Calculated properties

At the r²SCAN level, Nb replacing Ge (NbGe) in CdGeP2 chalcopyrite (1 in 8) shows a substitutional energy of 0.05 eV.
At the GGA-PBEsol level, Ag replacing Ta (AgTa) (3-fold site) in TaN [#189] (1 in 18) shows a substitutional energy of 4.89 eV.
At the r²SCAN level, S replacing Se (SSe) in Sc4Sb3Se [#25] (1 in 4) shows a substitutional energy of -0.11 eV.
At the MACE-MPA-0 (machine-learned potential) level, Nb substituting for Ta in TaW5Mo3 [P-1] (1 in 4) shows a substitutional energy of 0.14 eV.
According to BEEF-vdW, Cd replacing Sb (CdSb) in Ag5SbS4 [#36] (1 in 4) (remark: doubtful: it includes the strain energy of another functional's geometry) has a substitutional energy of 0.62 eV.
At the GGA-PBEsol level, Rh replacing Ti (RhTi) in delta′-Ti2N (1 in 20) shows a substitutional energy of 2.19 eV.
At the AM05 level, Hf substituting for Cu in CuPN2 [I-42d] (1 in 10) (remark: doubtful: it includes the strain energy of another functional's geometry) shows a substitutional energy of 2.65 eV.
At the GGA-PBEsol level, P replacing Sb (PSb) (site 2 of 4) in CdAl4Sb4S [#8] (1 in 12) shows a substitutional energy of -0.66 eV.
According to r2SCAN+rVV10, As replacing S (AsS) (next to 1 Nb and 2 Ta) in TaNb2WS8 [#25] (1 in 16) has a substitutional energy of 2.46 eV.
According to HSE06, Cu replacing Ag (CuAg) in AuAgF6 [#149] (1 in 6) has a substitutional energy of -0.09 eV.
According to PET-OMat-S (machine-learned potential), P substituting for Te (site 3 of 6) in Cd4Zn3SeTe6 [R3m] (1 in 18) has a substitutional energy of 0.97 eV.
At the HSE06 level, Pt replacing Ru (PtRu) in YRuIn3 [#221] (1 in 6) (remark: doubtful) shows a substitutional energy of -1.23 eV.
According to optB88-vdW, Zr replacing Hf (ZrHf) in HfAsP [#129] (1 in 8) (remark: doubtful: it includes the strain energy of another functional's geometry) has a substitutional energy of -0.13 eV.
At the vdW-DF3-opt2 level, Cd replacing In (CdIn) in RuIn2 [#123] (1 in 16) (remark: doubtful: it includes the strain energy of another functional's geometry) shows a substitutional energy of 0.21 eV.
According to r²SCAN, P replacing S (PS) in BeZnS2 [#115] (1 in 16) has a substitutional energy of 2.79 eV.
At the r²SCAN level, Zn replacing Ta (ZnTa) in B-Ta2O5 (1 in 12) shows a substitutional energy of 11.69 eV.